{"formula": "CrHfSi2Ti", "sg": "Cmmm, no. 65", "xc": "optB86b-vdW", "remark": "doubtful: it includes the strain energy of another functional's geometry", "energy of mixing from Hf2CrSi2 and Ti2CrSi2 in the P4/mbm structure [meV/atom]": 10.05}